{"compound": "Nb_Zr in a-Zr41Si11N48", "system": "averaged over the different sites", "method": "RPBE on r2SCAN geometries", "remark": "not checked against measurements; a learned potential made the glass; the electronic state varies in some hops; sites were chosen for an easy hop of the host's atom", "excess activation energy of vacancy-mediated hopping over Zr's own (hop barrier difference less vacancy binding) [eV]": 0.01}
{"compound": "B on Zr's site in amorphous Ru50Zr50", "system": "mean over sites", "method": "PBEsol on r2SCAN geometries", "remark": "the same calculation in r2SCAN missed its lab check; a learned potential made the glass; some hops differ from the host atom's; only 1 site gave a value; sites were chosen for an easy hop of the host's atom", "excess activation energy of vacancy-mediated hopping over Zr's own (hop barrier difference less vacancy binding) [eV]": 0.51}